Calculated properties

TiN(111), with a full layer of O in the places of the next N, and H on one O in three, carrying the product of O-H* + MoF6 → O-MoF5* + HF, reaction MoF5* + H2 → MoHF4* + HF, 0.93 nm² cell by rev-vdW-DF2//r2SCAN+rVV10 (remark: not checked against measurements) → activation barrier from the adsorbed state 1.54 eV, transition-state energy relative to the separated reactants 1.43 eV, ΔE_rxn (separated reactants → adsorbed products) 1.02 eV, reaction energy from the separated reactants to the separated products 1.11 eV, product desorption energy 0.09 eV
Si0.5Ge0.5(100)-(2×1) slab with one H adsorbed on each atom of the surface dimers, reaction Ge-H* + Ru(dmbd)(CO)3 → Ge-Ru(CO)3(dmbd·H)* (Ru(dmbd)(CO)3 = tricarbonyl(2,3-dimethylbutadiene)ruthenium), 1.22 nm² cell by ωB97M-V//r2SCAN+rVV10 (remark: r2SCAN+rVV10 missed its lab check on barriers; one random arrangement of the alloy; the saddle may be that of another motion) → activation barrier from the adsorbed state 1.54 eV, transition-state energy relative to the separated reactants 0.85 eV
bare copper(111), reaction Cu(hfac)2 → Cu(hfac)* + hfac* (Cu(hfac)2 = bis(hexafluoroacetylacetonato)copper) at a full inhibitor layer of aniline (bound by aniline → C6H6N* + ½ H2; 5.4 per nm²), 1.48 nm² cell by optB88-vdW//r2SCAN+rVV10 (remark: not checked against measurements; a lower path may exist; an inhibitor lifts off the surface, over an unknown barrier; crowded by its periodic images; from a constrained structure, not a true saddle; includes a rearrangement of the surface; the inhibitors move aside, over an unknown barrier) → activation barrier from the adsorbed state 7.00 eV
α-cristobalite SiO2(101) with a surface OCH3 density of 4.9 nm⁻², reaction MoOCl4 → MoOCl4* (with its Mo=O added across a bond of the surface's Si, which opens), 1.63 nm² cell by ωB97M-V//r2SCAN+rVV10 (remark: r2SCAN+rVV10 missed its lab check on barriers) → activation barrier from the adsorbed state 3.35 eV, transition-state energy relative to the separated reactants 2.54 eV
bare tungsten(110), reaction [C4H9S]* + Mo(cht)(CO)3 → [C4H9S]Mo(cht)(CO)2* + CO (Mo(cht)(CO)3 = tricarbonyl(cycloheptatriene)molybdenum) at a full inhibitor layer of butanethiol (bound by BuSH → C4H9S* + ½ H2; 6.1 per nm²), 1.48 nm² cell by optB88-vdW//r2SCAN+rVV10 (remark: not checked against measurements; from a constrained structure, not a true saddle; its electronic state is in doubt) → activation barrier from the adsorbed state 8.23 eV
H-terminated Si(110) (one H per top-layer Si atom), reaction Si-H* + HfCl4 → Si-HfCl3* + HCl, 1.25 nm² cell by rev-vdW-DF2//r2SCAN+rVV10 (remark: r2SCAN+rVV10 missed its lab check on barriers) → activation barrier from the adsorbed state 2.06 eV, transition-state energy relative to the separated reactants 1.71 eV
hydroxylated hexagonal La2O3(0001) (10.0 OH/nm²), reaction MoCl5 → MoCl4* + Cl* at a full inhibitor layer of aniline (bound by aniline + OH* → C6H6N* + H2O; 3.3 per nm²), 1.20 nm² cell by optB88-vdW//r2SCAN+rVV10 (remark: not checked against measurements; a higher saddle may lie on the way; an unconfirmed saddle; other bonds change too; the adsorbed precursor is ionized, so this holds only at about one per cell; the inhibitors move aside, over an unknown barrier; the slab has a lower form; the surface has many forms, and lower ones may exist) → activation barrier from the adsorbed state 0.81 eV
H-terminated 4H-SiC(0001) (one H per surface Si atom), reaction Si-H* + Ru(tmm)(CO)3 → Si-Ru(CO)3(tmm·H)* (Ru(tmm)(CO)3 = tricarbonyl(trimethylenemethane)ruthenium), 0.98 nm² cell by ωB97M-V//r2SCAN+rVV10 (remark: r2SCAN+rVV10 missed its lab check on barriers; on the hexagonally stacked one of this polytype's two terraces) → activation barrier from the adsorbed state 2.08 eV, transition-state energy relative to the separated reactants 1.66 eV